First-principles data

With r2SCAN with semicore states, we obtain for an O atom (bonded to 2 In and 1 Ga at 1.84 to 2.29 Å) in a-InGaZnO4 model prepared by cooling at 270 K/ps (pristine structure from quench run 6) (remark: such values missed their lab check; a learned potential made the glass) an oxygen-17 quadrupolar coupling C_Q of 5.92 MHz.
Calculations on an O atom (bonded to 3 In and 1 Zn; 2.80 Å from the defect) at an O vacancy (charge 0; the missing O was bonded to 2 In and 2 Zn; nearest metals Zn at 1.6 Å, In at 2.0 Å, Zn at 2.1 Å, In at 2.3 Å and Zn at 3.4 Å) in indium zinc oxide (amorphous, 1 In per 1 Zn) with r2SCAN meta-GGA (remark: such values missed their lab check; a learned potential made the glass; it may ionize in a larger cell) yield an oxygen-17 quadrupolar coupling C_Q of -2.69 MHz and a quadrupole asymmetry parameter η of 0.83.
With r2SCAN meta-GGA, we obtain for an O atom (bonded to 3 In and 1 Ga at 1.94 to 2.24 Å) in In-Ga-Zn oxide (amorphous, 3:2:1 metal atomic ratio) (pristine structure from quench run 2) (remark: such values missed their lab check; a learned potential made the glass) an oxygen-17 quadrupolar coupling C_Q of 2.27 MHz and a quadrupole asymmetry parameter η of 0.67.